ωB97M-V//r2SCAN+rVV10 gives the reaction O-H* + HfCp2Me2 → O-Hf(C5H5)2Me* + CH4 (HfCp2Me2 = bis(cyclopentadienyl)dimethylhafnium) on amorphous Al₂O₃ surface with an OH density of 7.2 nm⁻² (lateral cell area: 1.11 nm²) (remark: not checked against measurements; one patch of a glass that a learned potential made; the slab has a lower form) a ΔE, separated reactants → adsorbed products of -2.79 eV, an overall energy change of reaction from isolated reactants to isolated products of -2.55 eV and a desorption energy E_des of the gas-phase product of 0.24 eV. RPBE + transition-state theory with r2SCAN vibrations predicts that aluminum–lutetium divacancy in Al₃Lu (space group Pm3̄m, #221) (remark: the same calculation in r2SCAN missed its lab check on diffusion in compounds; a lower path may exist) has a log₁₀ of the defect's own diffusivity (cm²/s, not multiplied by defect concentration) at 300 °C of -16.4. r2SCAN predicts that one H atom captured by and sitting in an O vacancy of amorphous Ga₂O₃ (q = 0, H–Ga = 1.55 Å, nearest O at 2.52 Å from H) (remark: a learned potential made the glass) has a H Bader charge of -0.39 e. r2SCAN gives Os on Hf's site in monoclinic HfO2 (space group P21/c) (net spin 1 μB at charge +3 and 2 μB at charge +2) (remark: such values missed their lab check) an effective harmonic phonon energy of the q = +3 potential energy curve in the +3/+2 configuration coordinate diagram of 30 meV, a Franck–Condon energy E_FC in final charge state +2, from the ground-state geometry of initial charge state +3 of 0.75 eV, a Huang–Rhys factor on the q = +2 potential energy surface, starting from the q = +3 structure of 18, an effective harmonic phonon energy of the q = +2 potential energy curve in the +3/+2 configuration coordinate diagram of 32 meV and an emission linewidth at 0 K for electron capture by the +3 charge state of 0.47 eV. vdW-DF2 gives TiI4 adsorbed on bare Cu(111) (coverage 1.14 per nm², intact) (remark: the same calculation in r2SCAN+rVV10 missed its lab check) an E_ads (negative for stable adsorption) of -0.75 eV. harmonic transition-state theory on RPBE//rev-vdW-DF2 gives the reaction NbCp(CO)4* → NbCp(CO)3* + CO* on Si-terminated NbSi2(10-12) (remark: the reactant is unbound in this method, so this means little) a log10 of the rate constant of the forward reaction in s⁻¹ at 200 °C of 9.6, a log10 of the rate constant of the forward reaction in s⁻¹ at 300 °C of 10.2 and a log10 of the rate constant of the forward reaction in s⁻¹ at 400 °C of 10.7. rev-vdW-DF2 predicts that the conversion of adsorbed H₂O and adsorbed iodine into adsorbed HI and adsorbed OH on Mo(321) (remark: this method missed its lab check) has an activation barrier with respect to the separately adsorbed reactants of 0.89 eV. PBEsol predicts that NaCu₄S₄ (space group P3̄m1, #164) (after r2SCAN structural relaxation) has a product of bulk resistivity and electron mean free path for current along a, with constant mean free path of 18.8 ×10⁻¹⁶ Ω m², a product of bulk resistivity and electron mean free path for current along c, with constant mean free path of 3430 ×10⁻¹⁶ Ω m² and a ρλ (constant λ, from direction-averaged σ) of 28.0 ×10⁻¹⁶ Ω m². PBEsol on r2SCAN+rVV10 geometries gives a vacuum-separated HfO₂ (101) slab containing 6 cation planes and constructed from the tetragonal structure (space group P42/nmc) (indexed using lattice parameters 3.6, 3.6 and 5.2 Å, nothing adsorbed, 2 Gd-for-Hf substitution(s) with 1 O vacancy per 45 Å² cell, dopants at the film center) (remark: not checked against measurements; the doped film is only metastable) a solution energy E_sol referenced to C-type Gd₂O₃ and monoclinic HfO₂ of -0.241 eV per Gd and an absolute change on doping in the vacuum-level difference between the two faces of 0.38 eV. r2SCAN+rVV10 gives the reaction SiCl3* + H* → SiCl2* + HCl(g) (elimination from an adsorbed fragment; the group's Cl leaves with the other site's H, and its Si atom bonds to that site) at neighbouring atoms of two dimers in one row (Ge-SiCl3 and Ge-H) on otherwise H-covered Si(001) with a (2×1) reconstruction (2.36 nm² slab cell) an interatomic distance of the newly created Si-Ge bond in the reaction product of 2.45 Å. r2SCAN predicts that an O atom (bonded to 2 In and 2 Zn; 3.99 Å from the defect) at an O vacancy holding one H (charge -1; as H on metal; the missing O was bonded to 1 In, 1 Ga and 1 Zn; nearest metals In at 1.5 Å, Ga at 1.6 Å, Ga at 2.6 Å, Ga at 3.5 Å and Ga at 3.6 Å) in amorphous InGaZnO₄ (remark: not checked against measurements; a learned potential made the glass; the structure isn't a minimum in HSE06; metals trap two of the electrons, and in HSE06 such forms are almost never as stable as charge +1; without the cell's charged background, about 0.2 eV higher per unit of positive charge; with the core hole its sign may differ) has an O 1s XPS binding energy shift (initial-state approximation) referenced to the mean of all O sites in the defect-free film of 0.11 eV and an initial-state O 1s core-level binding energy shift relative to the same atom in the defect-free structure of -0.39 eV. rev-vdW-DF2 predicts that β-Ta2H (space group C222) has a V/N of 12.9 Å³/atom. PBE0-D3(BJ)//ωB97X-D3(BJ) predicts that the gas-phase dissociative electron attachment e⁻ + SiCpH2 → SiH2⁻ + Cp (remark: not checked against measurements) has a thermodynamic energy threshold E_thr at 0 K of 0.98 eV. PBEsol gives anti-site disordering in Cu₃Al (space group Pmmn, #59) (long-range atomic order 0.00, ordered limit 1, random limit 0) a crystal density of 7.48 g/cm^3 and a relative volume difference from the pristine crystal with the same number of sites (uncertain by 0.5 percentage points or more) of 1.4 %. HSE06 predicts that oxygen-vacancy–nitrogen complex near the interface of an amorphous Al₂O₃ film on amorphous InGaZn₄O₇ (5.2 angstroms inside the Al₂O₃ (amorphous) from interface 1) (remark: one site in one model) has a total spin magnetization in charge state -1 of 0.00 μ_B, a N–Al bond length, the shortest bond of the N atom, in charge state -1 of 1.778 Å and an intrinsic atomic orbital (IAO) partial charge of N in charge state -1 of -1.14 e. B2GP-PLYP-D3(BJ)//ωB97X-D3(BJ) predicts that the gas-phase dissociative electron attachment e⁻ + APTES → Si(OEt)3⁻ + NH2CH2CH2CH2 (parent molecule: (3-aminopropyl)triethoxysilane) (remark: not checked against measurements) has a thermodynamic energy threshold E_thr at 0 K of 2.61 eV. optB88-vdW//rev-vdW-DF2 predicts that HfBr₄ adsorbed on the Si-terminated HfSi(210) surface (b < c < a) (remark: the same calculation in rev-vdW-DF2 missed its lab check on binding energies) has a Gibbs adsorption energy within the harmonic approximation at 200 °C and 10 Pa of -1.39 eV, a Gibbs adsorption energy within the harmonic approximation at 300 °C and 10 Pa of -1.11 eV and a Gibbs adsorption energy within the harmonic approximation at 400 °C and 10 Pa of -0.84 eV. ωB97X-D3(BJ) gives the gas-phase ligand exchange MoCp(CO)2(NO) + AlCl3 → MoCl(CO)2(NO) + AlCpCl2 a d(Mo-C) for the reacting bond of reactant 1 of 2.34 Å, a Mayer bond order of the first reactant's reacting molybdenum–carbon bond of 1.78, an atomic charge of Mo in the first reactant from Hirshfeld population analysis of 0.36 e, a length of the aluminum–chlorine bond that reacts in the second reactant of 2.07 Å, a second-reactant Mayer bond order for the Al–Cl bond that undergoes reaction of 1.27 and a charge on the aluminum centre in the second reactant by Hirshfeld partitioning of 0.54 e. r2SCAN predicts that polar orthorhombic (Pca21) HfO2 with C on 6.25% of the cation sites (stress-free, one quasi-random Hf30C2O64 cell) has an average clamped static dielectric constant of 20.5, an ε_11^S (static, a = long axis) of 18.5, a b-axis static k value at fixed strain of 20.8 and a polar-axis (c) static dielectric constant, strain-clamped of 22.1. LDA predicts that wurtzite Al0.67Sc0.33N with B on 8.33% of the cation sites ((0001) film at -2% biaxial strain, one quasi-random Al28Sc16B4N48 cell) (remark: not checked against measurements) has a longitudinal bulk acoustic wave velocity along the c axis, open circuit of 7.98 km/s. r2SCAN predicts that Mn migration by the vacancy mechanism in ZrN (space group Fm-3m) (on N's site, paired with a vacancy of N) has a manganese Bader net charge in the minimum-energy state of -1.79 e, a Mn magnetic moment in the lowest-energy configuration of 0.0 μ_B, a relaxation volume in the lowest-energy state of 11.8 Å^3 and a shortest Mn-Zr distance in the lowest-energy state of 2.34 Å. a mean-field microkinetic model on rev-vdW-DF2 (worse than guessing on published processes) gives RhSi deposition by thermal ALD on (011)-oriented, silicon-terminated RhSi (isostructural with MnP, b < a < c) exposed to RhF₆ and then SiH₄ in each cycle (doses: 10 Pa for 2 s then 100 Pa for 10 s, with 5 s purges) (remark: this model missed its lab check; some by-products' volatility is assumed; saturation is unsure, as dense layers rebuild the surface; rests on which adsorbates are assumed to crowd each other; the precursor may go on decomposing, so the real window may end far lower; the film may be impure; a dose's limit may be the assumed depth at some temperatures; near this end, the outcome rests on a by-product's vapour pressure, which is very unsure) a lower limit of the ALD temperature window (scanned from 50 to 400 °C) of 100 °C. r2SCAN gives polar o-ZrO₂ co-doped on the cation sublattice with Y (12.5%) and Mo (6.25%) (zero stress, one Zr₂₆Y₄Mo₂O₆₄ special quasirandom structure (SQS)) (remark: not checked against measurements) an average high-frequency dielectric constant ε_∞ of 5.06. scalar-relativistic MP2 predicts that the zirconium–cesium neutral-atom pair in isolation (lowest state found, head-on (180° c.m. scattering), c.m. energies) (remark: not checked against measurements; less sure, as one determinant describes the pair poorly) has a r_min(E = 1 eV) of 2.475 Å and a r_min(E = 3 eV) of 2.199 Å. LAK on r2SCAN geometries predicts that an O atom (neighbours Ga at 1.84 Å (which has 4 O), Zn at 1.96 Å (4 O), Zn at 2.01 Å (4 O); H at 2.17 Å; 2.17 Å from the defect) at interstitial H (charge 0; as H on metal; nearest metals Zn at 1.8 Å, Zn at 2.3 Å, Zn at 2.4 Å, Ga at 2.7 Å and Ga at 2.8 Å) in amorphous oxide of Ga and Zn in the atomic ratio 1:2 (remark: a learned potential made the glass; the structure isn't a minimum in HSE06; this form is never the stable one in HSE06) has a ¹⁷O Fermi contact term of -71.0 MHz, a ¹⁷O HFC tensor principal value of least magnitude of -37.0 MHz, an oxygen-17 principal hyperfine parameter A of intermediate magnitude of -38.0 MHz and a largest-magnitude principal value of the ¹⁷O hyperfine tensor of -137 MHz. r2SCAN + Boltzmann transport gives Si-terminated fluorite NiSi2(111) under a monolayer of hexagonal BN (surface termination: first layer 0.78 Å above second layer ((Ni)), surface unit cell area 151 Å²) (remark: this method missed its lab check on pure metals) a diffuse scattering fraction 1 - p (0 for specular scattering) of 0.495 and a (ρ − ρ_bulk)·d per surface of a thick film of 15.02 μΩ cm nm. transition-state theory on rev-vdW-DF2//r2SCAN+rVV10 predicts that the reaction HfCp2Cl2 → C10H9Cl2Hf* + H* (by C-H scission, with the H going to the surface's N; HfCp2Cl2 = dichlorobis(cyclopentadienyl)hafnium) on clean TiN(100) (1.16 nm² supercell, gas pressure 10 Pa) (remark: this method missed its lab check on sticking probabilities; the product can fall back, so it assumes a further step that takes 1 s; with estimated vibrations) has a log10 of the site-normalised net rate (s⁻¹) at 150 °C, parallel reactions not considered of -8.6, a log10 of the site-normalised net rate (s⁻¹) at 250 °C, parallel reactions not considered of -9.6, a log10 of the site-normalised net rate (s⁻¹) at 350 °C, parallel reactions not considered of -10.2 and a log10 of the site-normalised net rate (s⁻¹) at 450 °C, parallel reactions not considered of -10.6. r2SCAN+rVV10 gives one CH4 molecule in amorphous Si:H at 10 at.% H concentration (cell composition H₁₂Si₁₀₈) (most favorable site in one cell, center to nearest glass atom 2.51 Å before insertion, shortest contact after insertion 2.25 Å for H–H, no thermal motion) (remark: a learned potential made the glass) a largest harmonic wavenumber of the guest species with the host immobilized of 3130 cm-1, a 2nd highest harmonic vibrational wavenumber of the guest in the rigid glass of 3130 cm-1, a guest harm. vib. freq. (3rd highest, glass fixed) of 3110 cm-1, a 4th highest harmonic frequency of the guest (host atoms fixed) of 2990 cm-1, a 5th highest harmonic frequency of the guest (host atoms fixed) of 1520 cm-1 and a 6th highest harmonic frequency of the guest (host atoms fixed) of 1520 cm-1. PBEsol gives the band of the N-H stretch of hydrogen-bonded NH bonded to two Si (the lower in wavenumber of 2 such; one mode per cell) at the reacting site after the step N-H* + SiMe3Cl → N-SiMe2Cl* + CH4 on (0001) surface of β-Si₃N₄ bearing 6.0 NH₂ and 6.0 NH per square nanometer (lateral cell size 1.5 nm²) (remark: the product may have lower forms) a bond length averaged over the stretching bonds of 1.052 Å. ωB97M-V//ωB97X-D3(BJ) predicts that gaseous SbCl3(NH3) (name: amminetrichloroantimony) has a contribution of chlorine 3p atomic orbitals to the molecular orbital that loses an electron on vertical ionization of 46 %, a contribution of antimony 5s atomic orbitals to the molecular orbital that loses an electron on vertical ionization of 20 %, a contribution of antimony 5p atomic orbitals to the molecular orbital that loses an electron on vertical ionization of 19 %, a contribution of nitrogen 2p atomic orbitals to the molecular orbital that loses an electron on vertical ionization of 11 % and a r.m.s. radius of the orbital that loses an electron on vertical ionisation of 2.2 Å. r2SCAN+rVV10//rev-vdW-DF2 predicts that the conversion of adsorbed C₂H₂ and adsorbed oxygen into adsorbed CHC and adsorbed OH on W(110) (remark: not checked against measurements) has a reaction energy for separately adsorbed reactants and products of 1.30 eV. PBEsol ΔSCF on r2SCAN+rVV10 geometries gives a Si atom (bonded to 3 C and N) of intact adsorbed SiMe3(NMe2) on dehydrated amorphous SiO₂ surface exposing strained silicon atoms and bearing 1.4 free OH groups per square nanometer (adsorbed at a surface density of 0.69 × 10¹⁴ per cm²) (remark: its lab check passed, but had no case like this; one small patch, and a learned potential made the glass; the surface is metastable, as it has a lower form) a Si 2p3/2 core-electron binding energy (CEBE) from the adsorbate-free substrate's vacuum level on a scale anchored to one measured line of 107.03 eV and a Si 2p3/2 core-level shift with respect to the substrate line of -1.54 eV.